Relaxed structures from a DFT study of these cases:
- a 2-atom Zn cluster on bare cubic TaN(100), distorted
- a single Zn adatom on bare cubic TaN(100), distorted
- a 3-atom Zn cluster on bare cubic TaN(100), distorted
- a 4-atom Zn cluster on bare cubic TaN(100), distorted
- a 5-atom Zn cluster on bare cubic TaN(100), distorted
- a 6-atom Zn cluster on bare cubic TaN(100), distorted

They can include metastable forms and reference structures, such as a clean host or a free molecule. Learned potentials proposed many of the starting structures, and made any amorphous part.

A slab (N48Ta48Zn3), relaxed in PBEsol with the first 32 atoms held:
99
Lattice="12.4087 0 0 0 12.4087 0 0 0 23.4" pbc="T T F"
N 0 0 2
N 3.102 0 2
N 6.204 0 2
N 9.307 0 2
Ta 1.551 1.551 2
Ta 4.653 1.551 2
Ta 7.755 1.551 2
Ta 10.858 1.551 2
N 0 3.102 2
N 3.102 3.102 2
N 6.204 3.102 2
N 9.307 3.102 2
Ta 1.551 4.653 2
Ta 4.653 4.653 2
Ta 7.755 4.653 2
Ta 10.858 4.653 2
N 0 6.204 2
N 3.102 6.204 2
N 6.204 6.204 2
N 9.307 6.204 2
Ta 1.551 7.755 2
Ta 4.653 7.755 2
Ta 7.755 7.755 2
Ta 10.858 7.755 2
N 0 9.306 2
N 3.102 9.306 2
N 6.204 9.306 2
N 9.307 9.306 2
Ta 1.551 10.858 2
Ta 4.653 10.858 2
Ta 7.755 10.858 2
Ta 10.858 10.858 2
Ta 0.169 0.002 4.142
Ta 6.358 0.01 4.13
N 4.66 1.378 4.12
N 10.874 1.376 4.117
N 1.538 1.727 4.115
N 7.745 1.718 4.118
Ta 6.046 3.1 4.119
Ta 12.243 3.105 4.14
N 1.541 4.48 4.116
N 7.747 4.486 4.126
N 4.662 4.82 4.127
N 10.867 4.826 4.116
Ta 0.166 6.201 4.14
Ta 6.362 6.206 4.12
N 4.664 7.588 4.117
N 10.871 7.579 4.114
N 1.534 7.93 4.117
N 7.748 7.928 4.12
Ta 6.051 9.297 4.13
Ta 12.24 9.305 4.142
N 1.532 10.684 4.112
N 7.743 10.685 4.125
N 4.666 11.029 4.125
N 10.876 11.031 4.112
Ta 2.986 0.005 4.205
Ta 9.196 0 4.212
Ta 3.222 3.1 4.225
Ta 9.415 3.099 4.214
Ta 2.994 6.207 4.215
Ta 9.187 6.206 4.225
Ta 3.212 9.306 4.212
Ta 9.423 9.301 4.205
Ta 1.607 1.548 6.204
Ta 10.796 1.536 6.205
N 6.224 3.115 6.248
Ta 1.607 4.645 6.204
Ta 10.801 4.662 6.204
Ta 1.613 7.771 6.205
Ta 10.802 7.757 6.204
Ta 1.62 10.846 6.205
Ta 4.558 10.792 6.209
Ta 7.85 10.923 6.209
Ta 10.789 10.869 6.205
Ta 7.861 1.466 6.265
Ta 4.546 1.619 6.266
Ta 4.538 4.57 6.276
Ta 7.871 4.736 6.276
N 6.186 6.194 6.251
Ta 7.864 7.686 6.265
Ta 4.546 7.84 6.265
N 6.209 9.34 6.319
N 6.199 12.375 6.32
N 12.378 3.097 6.414
N 0.03 6.209 6.415
N 12.385 9.312 6.417
N 0.024 12.403 6.418
N 9.31 3.101 6.535
N 3.099 6.206 6.536
N 3.018 3.093 6.643
N 9.39 6.214 6.644
N 9.294 9.308 6.569
N 3.115 12.407 6.571
N 3.048 9.316 6.675
N 9.36 12.4 6.676
Zn 6.268 2.232 8.503
Zn 6.14 7.125 8.518
Zn 6.206 4.68 8.715

A slab (N48Ta48Zn3), relaxed in PBEsol with the first 32 atoms held:
99
Lattice="12.4087 0 0 0 12.4087 0 0 0 23.4" pbc="T T F"
N 0 0 2
N 3.102 0 2
N 6.204 0 2
N 9.307 0 2
Ta 1.551 1.551 2
Ta 4.653 1.551 2
Ta 7.755 1.551 2
Ta 10.858 1.551 2
N 0 3.102 2
N 3.102 3.102 2
N 6.204 3.102 2
N 9.307 3.102 2
Ta 1.551 4.653 2
Ta 4.653 4.653 2
Ta 7.755 4.653 2
Ta 10.858 4.653 2
N 0 6.204 2
N 3.102 6.204 2
N 6.204 6.204 2
N 9.307 6.204 2
Ta 1.551 7.755 2
Ta 4.653 7.755 2
Ta 7.755 7.755 2
Ta 10.858 7.755 2
N 0 9.306 2
N 3.102 9.306 2
N 6.204 9.306 2
N 9.307 9.306 2
Ta 1.551 10.858 2
Ta 4.653 10.858 2
Ta 7.755 10.858 2
Ta 10.858 10.858 2
N 4.669 1.374 4.115
N 10.863 1.385 4.122
N 1.539 1.724 4.126
N 7.727 1.722 4.114
Ta 6.027 3.102 4.139
Ta 12.258 3.102 4.131
N 1.539 4.48 4.126
N 7.727 4.482 4.114
N 4.668 4.83 4.115
N 10.863 4.819 4.122
Ta 0.151 6.209 4.137
Ta 6.368 6.213 4.141
N 4.661 7.584 4.115
N 10.861 7.582 4.114
N 1.537 7.919 4.102
N 7.75 7.931 4.117
Ta 6.043 9.306 4.141
Ta 12.243 9.306 4.108
N 1.537 10.694 4.102
N 7.75 10.681 4.117
N 4.661 11.029 4.116
N 10.861 11.031 4.114
Ta 0.151 12.403 4.137
Ta 6.368 12.4 4.141
Ta 2.985 -0.001 4.219
Ta 3.223 3.102 4.196
Ta 9.408 3.102 4.204
Ta 2.985 6.205 4.219
Ta 9.187 6.21 4.21
Ta 3.204 9.306 4.218
Ta 9.432 9.306 4.244
Ta 9.187 12.402 4.21
Ta 1.641 1.504 6.209
Ta 4.582 1.551 6.205
Ta 7.825 1.555 6.204
Ta 10.763 1.621 6.208
Ta 7.825 4.649 6.204
Ta 10.763 4.583 6.207
Ta 1.641 4.7 6.209
Ta 4.582 4.653 6.205
Ta 7.806 7.74 6.206
Ta 4.592 7.75 6.201
N 0.027 9.306 6.225
Ta 4.592 10.863 6.201
Ta 7.806 10.873 6.206
N 12.402 0.049 6.324
N 12.402 6.155 6.324
Ta 1.641 7.679 6.271
Ta 10.758 7.84 6.281
Ta 10.758 10.773 6.281
Ta 1.641 10.934 6.271
N 6.225 0.007 6.417
N -0.001 3.102 6.373
N 6.181 3.102 6.401
N 6.225 6.197 6.417
N 6.172 9.306 6.413
N 3.098 9.306 6.522
N 9.325 0.002 6.565
N 3.09 3.102 6.589
N 9.325 6.202 6.564
N 9.217 9.306 6.619
N 3.151 0.012 6.65
N 9.256 3.102 6.664
N 3.151 6.192 6.65
Zn 0.026 8.021 8.585
Zn 0.026 10.593 8.585
Zn 12.342 9.307 10.822

A slab (N48Ta48Zn3, net moment 0.8 μB), relaxed in r2SCAN+rVV10 with the first 32 atoms held:
99
Lattice="12.4087 0 0 0 12.4087 0 0 0 23.4" pbc="T T F"
N 0 0 2
N 3.102 0 2
N 6.204 0 2
N 9.307 0 2
Ta 1.551 1.551 2
Ta 4.653 1.551 2
Ta 7.755 1.551 2
Ta 10.858 1.551 2
N 0 3.102 2
N 3.102 3.102 2
N 6.204 3.102 2
N 9.307 3.102 2
Ta 1.551 4.653 2
Ta 4.653 4.653 2
Ta 7.755 4.653 2
Ta 10.858 4.653 2
N 0 6.204 2
N 3.102 6.204 2
N 6.204 6.204 2
N 9.307 6.204 2
Ta 1.551 7.755 2
Ta 4.653 7.755 2
Ta 7.755 7.755 2
Ta 10.858 7.755 2
N 0 9.306 2
N 3.102 9.306 2
N 6.204 9.306 2
N 9.307 9.306 2
Ta 1.551 10.858 2
Ta 4.653 10.858 2
Ta 7.755 10.858 2
Ta 10.858 10.858 2
Ta 0.207 0.016 4.138
Ta 6.37 0.014 4.118
N 4.665 1.385 4.134
N 10.892 1.375 4.14
N 7.741 1.733 4.135
N 1.528 1.754 4.112
Ta 6.041 3.115 4.113
Ta 12.215 3.121 4.136
N 1.535 4.474 4.142
N 4.656 4.833 4.148
N 10.869 4.853 4.112
Ta 0.197 6.205 4.138
Ta 6.364 6.209 4.116
N 4.66 7.593 4.126
N 10.88 7.57 4.14
N 1.512 7.949 4.112
N 7.738 7.94 4.141
Ta 6.037 9.304 4.116
Ta 12.204 9.31 4.138
N 1.51 10.681 4.129
N 4.667 11.044 4.141
N 10.889 11.056 4.107
Ta 2.978 0.012 4.219
Ta 9.202 0.01 4.25
Ta 9.425 3.106 4.238
N 7.747 4.493 4.155
Ta 2.98 6.214 4.234
Ta 3.197 9.316 4.242
Ta 9.427 9.305 4.229
N 7.742 10.69 4.156
Ta 3.219 3.11 4.268
Ta 9.185 6.217 4.268
Ta 10.771 1.528 6.227
Ta 1.63 1.55 6.21
N 6.22 3.116 6.25
Ta 1.627 4.632 6.228
Ta 10.78 4.642 6.208
N 6.177 6.198 6.244
Ta 1.645 7.793 6.213
Ta 10.784 7.753 6.227
Ta 1.644 10.815 6.226
Ta 4.534 10.767 6.233
Ta 7.857 10.941 6.236
Ta 10.766 10.857 6.209
Ta 7.878 1.438 6.289
Ta 4.531 1.653 6.294
Ta 4.522 4.546 6.31
Ta 7.878 4.758 6.307
Ta 7.881 7.658 6.297
Ta 4.531 7.87 6.292
N 6.2 9.348 6.307
N 6.2 12.376 6.301
N 12.371 3.095 6.408
N 0.039 6.213 6.386
N 12.379 9.314 6.41
N 0.032 12.403 6.386
N 3.127 0 6.587
N 9.289 3.099 6.573
N 3.11 6.206 6.556
N 9.274 9.303 6.608
N 3.001 3.091 6.745
N 9.422 6.205 6.721
N 3.049 9.315 6.816
N 9.38 12.391 6.76
Zn 6.271 2.209 8.517
Zn 6.136 7.057 8.503
Zn 6.2 4.632 8.778

A slab (N48Ta48Zn3, net moment 0.2 μB), relaxed in RPBE with the first 32 atoms held:
99
Lattice="12.4087 0 0 0 12.4087 0 0 0 23.4" pbc="T T F"
N 0 0 2
N 3.102 0 2
N 6.204 0 2
N 9.307 0 2
Ta 1.551 1.551 2
Ta 4.653 1.551 2
Ta 7.755 1.551 2
Ta 10.858 1.551 2
N 0 3.102 2
N 3.102 3.102 2
N 6.204 3.102 2
N 9.307 3.102 2
Ta 1.551 4.653 2
Ta 4.653 4.653 2
Ta 7.755 4.653 2
Ta 10.858 4.653 2
N 0 6.204 2
N 3.102 6.204 2
N 6.204 6.204 2
N 9.307 6.204 2
Ta 1.551 7.755 2
Ta 4.653 7.755 2
Ta 7.755 7.755 2
Ta 10.858 7.755 2
N 0 9.306 2
N 3.102 9.306 2
N 6.204 9.306 2
N 9.307 9.306 2
Ta 1.551 10.858 2
Ta 4.653 10.858 2
Ta 7.755 10.858 2
Ta 10.858 10.858 2
Ta 0.171 0.004 4.188
Ta 6.348 0.01 4.169
N 4.663 1.388 4.183
N 10.88 1.387 4.17
N 1.541 1.722 4.166
N 7.747 1.708 4.173
Ta 6.062 3.103 4.161
Ta 12.251 3.109 4.186
N 1.549 4.486 4.165
N 7.749 4.499 4.181
N 4.66 4.808 4.184
N 10.86 4.82 4.167
Ta 0.162 6.196 4.188
Ta 6.345 6.205 4.163
N 4.66 7.597 4.178
N 10.869 7.582 4.168
N 1.525 7.916 4.166
N 7.748 7.917 4.177
Ta 6.06 9.293 4.168
Ta 12.241 9.303 4.188
N 1.526 10.691 4.16
N 7.743 10.697 4.179
N 4.666 11.014 4.181
N 10.88 11.027 4.163
Ta 2.993 0.001 4.267
Ta 9.215 0.003 4.285
Ta 3.211 3.097 4.312
Ta 9.405 3.098 4.298
Ta 3 6.208 4.287
Ta 9.197 6.209 4.311
Ta 3.189 9.302 4.281
Ta 9.414 9.303 4.274
Ta 10.785 1.534 6.312
Ta 1.618 1.573 6.308
Ta 1.615 4.625 6.306
Ta 10.793 4.657 6.308
N 6.178 6.202 6.341
Ta 1.626 7.804 6.312
Ta 10.789 7.756 6.311
Ta 1.631 10.814 6.31
Ta 4.538 10.776 6.316
Ta 7.861 10.926 6.31
Ta 10.78 10.869 6.311
Ta 7.863 1.462 6.375
Ta 4.545 1.639 6.377
N 6.225 3.103 6.351
Ta 4.539 4.567 6.387
Ta 7.862 4.731 6.383
Ta 7.854 7.682 6.372
Ta 4.536 7.851 6.381
N 6.211 9.338 6.406
N 6.195 12.376 6.396
N 12.377 3.096 6.531
N 0.03 6.209 6.497
N 12.38 9.311 6.529
N 0.028 12.403 6.495
N 3.115 0 6.695
N 9.3 3.099 6.704
N 3.1 6.207 6.671
N 9.289 9.306 6.735
N 9.383 6.208 6.831
N 3.031 3.098 6.874
N 3.056 9.316 6.943
N 9.363 12.399 6.88
Zn 6.295 2.05 8.874
Zn 6.122 7.216 8.858
Zn 6.196 4.632 8.962

A slab (N48Ta48Zn3, net moment 0.1 μB), relaxed in r2SCAN+rVV10 with the first 32 atoms held:
99
Lattice="12.4087 0 0 0 12.4087 0 0 0 23.4" pbc="T T F"
N 0 0 2
N 3.102 0 2
N 6.204 0 2
N 9.307 0 2
Ta 1.551 1.551 2
Ta 4.653 1.551 2
Ta 7.755 1.551 2
Ta 10.858 1.551 2
N 0 3.102 2
N 3.102 3.102 2
N 6.204 3.102 2
N 9.307 3.102 2
Ta 1.551 4.653 2
Ta 4.653 4.653 2
Ta 7.755 4.653 2
Ta 10.858 4.653 2
N 0 6.204 2
N 3.102 6.204 2
N 6.204 6.204 2
N 9.307 6.204 2
Ta 1.551 7.755 2
Ta 4.653 7.755 2
Ta 7.755 7.755 2
Ta 10.858 7.755 2
N 0 9.306 2
N 3.102 9.306 2
N 6.204 9.306 2
N 9.307 9.306 2
Ta 1.551 10.858 2
Ta 4.653 10.858 2
Ta 7.755 10.858 2
Ta 10.858 10.858 2
Ta 0.16 0.003 4.124
N 4.69 1.369 4.134
N 1.535 1.741 4.143
N 7.712 1.749 4.109
Ta 5.986 3.113 4.139
Ta 12.249 3.113 4.121
N 7.708 4.477 4.136
N 10.863 4.838 4.133
N 4.683 4.857 4.11
Ta 0.161 6.216 4.125
Ta 6.4 6.229 4.137
N 4.676 7.579 4.14
N 10.86 7.591 4.12
N 1.543 7.933 4.114
N 7.744 7.963 4.112
Ta 6.006 9.315 4.141
Ta 12.241 9.314 4.1
N 1.545 10.701 4.103
N 7.741 10.673 4.145
N 10.866 11.041 4.136
N 4.682 11.053 4.11
Ta 6.404 12.407 4.138
Ta 3.001 0.011 4.247
Ta 9.181 -0.001 4.237
N 10.864 1.391 4.153
Ta 3.231 3.109 4.209
Ta 9.402 3.112 4.241
N 1.538 4.484 4.162
Ta 9.175 6.218 4.233
Ta 3.224 9.313 4.231
Ta 2.993 6.213 4.259
Ta 9.432 9.318 4.294
Ta 1.667 1.465 6.235
Ta 4.559 1.513 6.228
Ta 7.848 1.551 6.207
Ta 10.752 1.64 6.236
Ta 7.846 4.634 6.224
Ta 10.743 4.557 6.225
Ta 1.653 4.738 6.241
Ta 4.556 4.671 6.211
Ta 4.565 7.719 6.225
Ta 7.835 7.723 6.21
N 0.044 9.315 6.212
Ta 4.555 10.897 6.209
Ta 7.829 10.872 6.231
N 0 0.055 6.313
N 12.402 6.16 6.307
Ta 1.66 7.655 6.296
Ta 10.754 7.869 6.314
Ta 10.747 10.741 6.324
Ta 1.659 10.966 6.296
N 6.234 0.009 6.413
N -0.001 3.105 6.359
N 6.171 3.102 6.371
N 6.236 6.196 6.41
N 6.158 9.31 6.372
N 3.092 9.308 6.533
N 3.078 3.102 6.596
N 9.348 6.202 6.596
N 9.348 12.407 6.602
N 9.184 9.301 6.697
N 3.152 0.012 6.805
N 9.24 3.096 6.761
N 3.157 6.19 6.778
Zn 0.021 8.049 8.608
Zn 0.022 10.604 8.615
Zn 12.074 9.319 10.808

A slab (N48Ta48Zn3), relaxed in RPBE with the first 32 atoms held:
99
Lattice="12.4087 0 0 0 12.4087 0 0 0 23.4" pbc="T T F"
N 0 0 2
N 3.102 0 2
N 6.204 0 2
N 9.307 0 2
Ta 1.551 1.551 2
Ta 4.653 1.551 2
Ta 7.755 1.551 2
Ta 10.858 1.551 2
N 0 3.102 2
N 3.102 3.102 2
N 6.204 3.102 2
N 9.307 3.102 2
Ta 1.551 4.653 2
Ta 4.653 4.653 2
Ta 7.755 4.653 2
Ta 10.858 4.653 2
N 0 6.204 2
N 3.102 6.204 2
N 6.204 6.204 2
N 9.307 6.204 2
Ta 1.551 7.755 2
Ta 4.653 7.755 2
Ta 7.755 7.755 2
Ta 10.858 7.755 2
N 0 9.306 2
N 3.102 9.306 2
N 6.204 9.306 2
N 9.307 9.306 2
Ta 1.551 10.858 2
Ta 4.653 10.858 2
Ta 7.755 10.858 2
Ta 10.858 10.858 2
N 4.681 1.378 4.16
N 10.867 1.395 4.178
N 1.541 1.709 4.185
N 7.719 1.717 4.159
Ta 3.222 3.102 4.246
Ta 6.019 3.102 4.197
Ta 12.276 3.102 4.174
N 1.541 4.494 4.186
N 7.719 4.487 4.158
N 4.681 4.826 4.16
N 10.867 4.809 4.178
Ta 0.137 6.215 4.176
Ta 6.373 6.217 4.194
N 4.675 7.595 4.165
N 10.861 7.599 4.169
N 1.549 7.909 4.163
N 7.759 7.931 4.164
Ta 6.044 9.306 4.193
Ta 12.275 9.306 4.159
N 1.549 10.703 4.163
N 7.759 10.682 4.164
N 4.675 11.018 4.165
N 10.861 11.014 4.17
Ta 0.137 12.397 4.176
Ta 6.373 12.396 4.194
Ta 9.385 3.102 4.261
Ta 3.015 6.206 4.28
Ta 9.196 6.206 4.281
Ta 3.209 9.306 4.281
Ta 9.429 9.306 4.339
Ta 3.015 12.407 4.28
Ta 9.196 12.407 4.281
Ta 1.663 1.467 6.321
Ta 4.567 1.492 6.313
Ta 7.848 1.588 6.311
Ta 10.75 1.641 6.317
Ta 7.848 4.616 6.311
Ta 10.75 4.563 6.317
Ta 1.663 4.737 6.321
Ta 4.567 4.712 6.313
Ta 4.57 7.691 6.311
Ta 7.824 7.749 6.307
N 0.045 9.306 6.323
Ta 4.57 10.922 6.311
Ta 7.824 10.864 6.307
N 12.402 0.044 6.409
N 0.01 3.102 6.447
N 12.401 6.16 6.409
Ta 1.666 7.654 6.387
Ta 10.767 7.84 6.394
Ta 10.767 10.773 6.394
Ta 1.666 10.958 6.387
N 6.242 0.011 6.53
N 6.174 3.102 6.47
N 6.242 6.193 6.53
N 6.167 9.306 6.473
N 3.11 9.306 6.636
N 9.332 0.004 6.706
N 3.098 3.102 6.678
N 9.332 6.2 6.706
N 9.225 9.306 6.807
N 9.269 3.102 6.946
N 3.141 0.014 6.969
N 3.141 6.19 6.969
Zn 12.404 7.988 8.883
Zn 12.404 10.625 8.883
Zn 11.755 9.306 11.301

A slab (N48Ta48Zn4), relaxed in PBEsol with the first 32 atoms held:
100
Lattice="12.4087 0 0 0 12.4087 0 0 0 23.4" pbc="T T F"
N 0 0 2
N 3.102 0 2
N 6.204 0 2
N 9.307 0 2
Ta 1.551 1.551 2
Ta 4.653 1.551 2
Ta 7.755 1.551 2
Ta 10.858 1.551 2
N 0 3.102 2
N 3.102 3.102 2
N 6.204 3.102 2
N 9.307 3.102 2
Ta 1.551 4.653 2
Ta 4.653 4.653 2
Ta 7.755 4.653 2
Ta 10.858 4.653 2
N 0 6.204 2
N 3.102 6.204 2
N 6.204 6.204 2
N 9.307 6.204 2
Ta 1.551 7.755 2
Ta 4.653 7.755 2
Ta 7.755 7.755 2
Ta 10.858 7.755 2
N 0 9.306 2
N 3.102 9.306 2
N 6.204 9.306 2
N 9.307 9.306 2
Ta 1.551 10.858 2
Ta 4.653 10.858 2
Ta 7.755 10.858 2
Ta 10.858 10.858 2
Ta 2.952 0.006 4.139
Ta 9.146 0.003 4.147
N 4.647 1.377 4.112
N 10.846 1.381 4.118
N 1.561 1.714 4.111
N 7.764 1.725 4.118
Ta 3.261 3.101 4.116
Ta 9.465 3.105 4.144
N 1.559 4.489 4.114
N 7.76 4.482 4.12
N 4.647 4.82 4.118
N 10.852 4.824 4.118
Ta 2.948 6.206 4.127
Ta 9.148 6.201 4.146
N 4.645 7.593 4.112
N 10.848 7.58 4.117
N 1.558 7.927 4.116
N 7.769 7.926 4.118
Ta 3.252 9.3 4.137
Ta 9.469 9.303 4.145
N 1.559 10.687 4.124
N 7.774 10.688 4.113
N 4.644 11.027 4.124
N 10.841 11.028 4.113
Ta 0.114 0 4.207
Ta 6.32 0.006 4.205
Ta 6.079 3.1 4.225
Ta 12.303 3.101 4.212
Ta 0.125 6.204 4.224
Ta 6.311 6.204 4.216
Ta 6.093 9.308 4.205
Ta 12.291 9.301 4.203
Ta 7.705 1.543 6.207
Ta 10.913 1.535 6.206
N 3.07 3.11 6.22
Ta 7.705 4.656 6.207
Ta 10.909 4.662 6.206
Ta 7.701 7.765 6.207
Ta 10.909 7.754 6.207
Ta 4.742 10.798 6.21
Ta 1.464 10.918 6.21
Ta 7.694 10.854 6.207
Ta 10.921 10.869 6.207
Ta 1.458 1.47 6.269
Ta 4.745 1.617 6.271
Ta 4.744 4.571 6.291
Ta 1.456 4.729 6.288
N 3.124 6.205 6.259
Ta 1.449 7.693 6.265
Ta 4.757 7.839 6.263
N 3.094 9.342 6.331
N 3.11 12.37 6.334
N 9.331 3.098 6.419
N 9.283 6.209 6.43
N 9.326 9.313 6.419
N 9.288 12.403 6.429
N 12.401 3.1 6.526
N 6.205 6.207 6.541
N 6.192 0 6.576
N 6.285 3.095 6.618
N 12.335 6.212 6.639
N 0.008 9.308 6.569
N 6.26 9.318 6.661
N 12.361 12.399 6.669
Zn 3.052 2.307 8.468
Zn 3.178 7.229 8.547
Zn 3.102 4.806 8.721
Zn 3.113 3.42 10.844

A slab (N48Ta48Zn4), relaxed in PBEsol with the first 32 atoms held:
100
Lattice="12.4087 0 0 0 12.4087 0 0 0 23.4" pbc="T T F"
N 0 0 2
N 3.102 0 2
N 6.204 0 2
N 9.307 0 2
Ta 1.551 1.551 2
Ta 4.653 1.551 2
Ta 7.755 1.551 2
Ta 10.858 1.551 2
N 0 3.102 2
N 3.102 3.102 2
N 6.204 3.102 2
N 9.307 3.102 2
Ta 1.551 4.653 2
Ta 4.653 4.653 2
Ta 7.755 4.653 2
Ta 10.858 4.653 2
N 0 6.204 2
N 3.102 6.204 2
N 6.204 6.204 2
N 9.307 6.204 2
Ta 1.551 7.755 2
Ta 4.653 7.755 2
Ta 7.755 7.755 2
Ta 10.858 7.755 2
N 0 9.306 2
N 3.102 9.306 2
N 6.204 9.306 2
N 9.307 9.306 2
Ta 1.551 10.858 2
Ta 4.653 10.858 2
Ta 7.755 10.858 2
Ta 10.858 10.858 2
Ta 2.945 0.002 4.139
Ta 9.149 -0.001 4.136
N 4.643 1.372 4.119
N 10.847 1.383 4.115
N 1.554 1.714 4.103
N 7.772 1.725 4.118
Ta 3.254 3.107 4.134
Ta 9.469 3.108 4.143
N 1.562 4.494 4.103
N 7.76 4.472 4.109
N 4.643 4.812 4.103
N 10.853 4.834 4.11
Ta 2.95 6.199 4.134
Ta 9.145 6.198 4.143
N 4.651 7.592 4.102
N 10.841 7.581 4.118
N 1.561 7.934 4.119
N 7.766 7.923 4.115
Ta 3.26 9.304 4.139
Ta 9.464 9.306 4.136
N 1.555 10.684 4.122
N 7.767 10.688 4.113
N 4.65 11.031 4.122
N 10.846 11.027 4.113
Ta 0.119 0.003 4.22
Ta 6.327 0.006 4.205
Ta 6.072 3.104 4.223
Ta 12.305 3.112 4.211
Ta 0.133 6.202 4.223
Ta 6.309 6.194 4.211
Ta 6.085 9.303 4.22
Ta 12.286 9.3 4.205
Ta 7.699 1.518 6.203
Ta 10.92 1.547 6.201
Ta 4.732 1.606 6.231
Ta 10.896 4.635 6.195
Ta 7.718 4.671 6.195
Ta 1.472 7.7 6.231
Ta 7.694 7.76 6.201
Ta 10.915 7.788 6.203
Ta 4.733 10.821 6.208
Ta 1.471 10.894 6.208
Ta 7.69 10.863 6.204
Ta 10.924 10.851 6.204
Ta 1.48 1.46 6.278
N 3.087 3.107 6.289
Ta 4.754 4.576 6.314
Ta 1.453 4.73 6.314
N 3.118 6.2 6.288
Ta 4.724 7.846 6.278
N 9.329 3.089 6.42
N 9.285 6.217 6.42
N 3.092 9.332 6.364
N 9.322 9.316 6.424
N 3.113 12.383 6.364
N 9.292 12.399 6.424
N 12.404 3.092 6.509
N 6.211 6.214 6.508
N 6.187 0 6.599
N 6.298 3.081 6.563
N 12.316 6.225 6.562
N 0.018 9.306 6.6
N 6.25 9.322 6.632
N 12.364 12.393 6.632
Zn 2.421 2.526 8.662
Zn 3.784 6.784 8.663
Zn 4.258 4.213 8.983
Zn 1.947 5.097 8.984

A slab (N48Ta48Zn4), relaxed in PBEsol with the first 32 atoms held:
100
Lattice="12.4087 0 0 0 12.4087 0 0 0 23.4" pbc="T T F"
N 0 0 2
N 3.102 0 2
N 6.204 0 2
N 9.307 0 2
Ta 1.551 1.551 2
Ta 4.653 1.551 2
Ta 7.755 1.551 2
Ta 10.858 1.551 2
N 0 3.102 2
N 3.102 3.102 2
N 6.204 3.102 2
N 9.307 3.102 2
Ta 1.551 4.653 2
Ta 4.653 4.653 2
Ta 7.755 4.653 2
Ta 10.858 4.653 2
N 0 6.204 2
N 3.102 6.204 2
N 6.204 6.204 2
N 9.307 6.204 2
Ta 1.551 7.755 2
Ta 4.653 7.755 2
Ta 7.755 7.755 2
Ta 10.858 7.755 2
N 0 9.306 2
N 3.102 9.306 2
N 6.204 9.306 2
N 9.307 9.306 2
Ta 1.551 10.858 2
Ta 4.653 10.858 2
Ta 7.755 10.858 2
Ta 10.858 10.858 2
Ta 0.149 0.008 4.137
Ta 6.369 0 4.142
N 4.668 1.379 4.118
N 10.867 1.382 4.115
N 1.55 1.718 4.115
N 7.743 1.728 4.114
Ta 6.039 3.104 4.139
Ta 12.257 3.108 4.132
N 1.549 4.496 4.099
N 7.746 4.474 4.11
N 4.662 4.832 4.11
N 10.859 4.81 4.098
Ta 0.151 6.198 4.132
Ta 6.368 6.202 4.14
N 4.665 7.578 4.114
N 10.858 7.588 4.114
N 1.541 7.924 4.115
N 7.741 7.928 4.118
Ta 6.039 9.306 4.141
Ta 12.26 9.299 4.136
N 1.542 10.687 4.125
N 7.738 10.684 4.112
N 4.67 11.031 4.112
N 10.866 11.028 4.125
Ta 2.988 0.003 4.213
Ta 9.189 0.007 4.207
Ta 3.216 3.109 4.203
Ta 9.442 3.103 4.229
Ta 2.966 6.204 4.23
Ta 9.192 6.197 4.204
Ta 3.22 9.299 4.206
Ta 9.421 9.303 4.213
Ta 4.587 1.524 6.203
Ta 7.803 1.528 6.199
Ta 4.601 4.648 6.195
Ta 7.808 4.661 6.195
Ta 4.606 7.776 6.199
Ta 7.821 7.779 6.203
Ta 7.821 10.849 6.203
Ta 10.775 10.803 6.21
Ta 1.634 10.914 6.211
Ta 4.587 10.87 6.203
Ta 1.626 1.459 6.261
Ta 10.772 1.602 6.27
N 0.031 3.128 6.269
Ta 10.749 4.571 6.308
Ta 1.66 4.737 6.309
N 12.378 6.178 6.271
Ta 1.636 7.701 6.271
Ta 10.783 7.846 6.26
N 0.01 9.342 6.345
N 12.398 12.373 6.347
N 6.172 3.09 6.405
N 6.236 6.216 6.409
N 6.184 9.317 6.43
N 6.225 12.398 6.432
N 3.108 3.083 6.498
N 9.302 6.224 6.5
N 9.207 3.076 6.576
N 3.201 6.231 6.58
N 3.088 9.31 6.574
N 9.32 12.405 6.578
N 9.267 9.317 6.664
N 3.141 12.398 6.669
Zn 12.394 2.462 8.524
Zn 0.016 6.866 8.534
Zn 1.24 4.643 9.008
Zn 11.165 4.686 9.006
